crystal  space group  case  functional  remark  ε_inf
wolframite-type manganese molybdate  P2/c  structure relaxed with r2SCAN+D3  HSE06 hybrid DFT  on the structure from r²SCAN+D3  6.35